Simulation summary

compound; symmetry; case; method; remark; magnetic moment [μ_B/atom]
MnPdNiGa; I4̄m2; (100) surface, 7.6 Å thick film; HISS; -; 1.28
vanadium(IV) telluride; R3m; -; HSE06+D3(BJ); -; 0.33
NaTl₂CrCl₆; P3̄m1; -; HSE12s; -; 0.30
PtCoGe; -; (010)-cut slab, film thickness ~9 Å, plane indexed on the ordered lattice, Ru replacing the outermost Co atoms; DFT (r2SCAN); -; 0.42
MnIr₃; Pm3̄m; (111) surface, 8.7 Å thick film; DFT (PBEsol); -; 0.53
Co5Ni; Pm; -; DFT (r2SCAN); -; 1.60
TiCo₃Ni₅; Imm2; -; DFT (PBEsol); -; 0.61
RuRh2Co; P4/mmm; (110) surface, 3.7 Å film; PBEsol+SOC; -; 0.67
Zr₈Cr₃Pt; C222; -; optPBE-vdW; -; 0.08
W₄Mn; I4/m; (100) surface, 6.9 Å thick film; DFT (r2SCAN); -; 0.60
CoFe; Pm3̄m; (110) surface, 4.0 Å thick film; HSE12s; -; 2.51
Rh₂CoAl; P3m1; -; hybrid DFT (HSE06); -; 0.21
MnWFeB₂; Cmmm; -; TM; -; 0.52
Ba₂CoN₂; I4/mmm; (001) surface, 19.0 Å thick film; hybrid DFT (HSE06); -; 0.20
Co₃Cu₄Ni; Pm; -; DFT (r2SCAN); -; 0.74
VMoSn₃Te₁₀; Cm; -; BLYP; -; 0.07
Sn₂MnTe₄; C2/m; (110) surface, 11.7 Å thick film; DFT (r2SCAN); -; 0.53
TbPd₂Ge₂; I4/mmm; (100) surface, 4.2 Å thick film; DFT (r2SCAN); -; 1.22
Co4Ni; Immm; (010) surface, 5.2 Å film; hybrid DFT (HSE06); doubtful: the cells may be in different spin or electronic states, so their differences needn't come from the stated change; 1.73
MoFe₂Pt₃; P4/mmm; (110) surface, 7.6 Å thick film; DFT (LDA); -; 1.09
Mn₃Pt₂Ni₅; Pmmm; -; HSE03; -; 1.74
Ti5MoMn6; -; (001) film, about 12 Å thick ({110} on the underlying cubic axes), with Hf for the outermost Ti; DFT (r2SCAN); doubtful; 0.57
Y₂RuFe₃; P6₃/mmc; (101̄0) surface, 4.4 Å thick film; DFT (PBEsol); -; 1.22
TaMnRuGa; F-43m; (110) surface, 4.3 Å film; DFT (LDA); -; 0.53